Simulation summary

[G₀W₀@HSE06] Cu2Zn2MnSnO6 [Pm], start: HSE06: HSE06+G0W0 band gap = 2.06 eV, minimum spin-conserving direct band gap (HSE06+G0W0) = 2.22 eV, exchange splitting of the conduction band minimum from G0W0 on top of HSE06 = 0.00 eV, valence band edge spin splitting (HSE06+G0W0) = 0.00 eV
[G₀W₀@HSE06] Cu3Mn2SbO6 [C2/m], start: HSE06: HSE06+G0W0 band gap = 2.73 eV, minimum spin-conserving direct band gap (HSE06+G0W0) = 2.76 eV, exchange splitting of the conduction band minimum from G0W0 on top of HSE06 = 0.00 eV, valence band edge spin splitting (HSE06+G0W0) = 0.00 eV
[G₀W₀@HSE06] Zn7FeScO10 [R3m], start: HSE06: HSE06+G0W0 band gap = 3.79 eV, minimum spin-conserving direct band gap (HSE06+G0W0) = 3.84 eV, exchange splitting of the conduction band minimum from G0W0 on top of HSE06 = 0.00 eV, valence band edge spin splitting (HSE06+G0W0) = 0.00 eV
[G₀W₀@HSE06] NiTeO3 [R-3], start: HSE06: HSE06+G0W0 band gap = 4.98 eV, minimum spin-conserving direct band gap (HSE06+G0W0) = 5.00 eV, exchange splitting of the conduction band minimum from G0W0 on top of HSE06 = 0.00 eV, valence band edge spin splitting (HSE06+G0W0) = 0.00 eV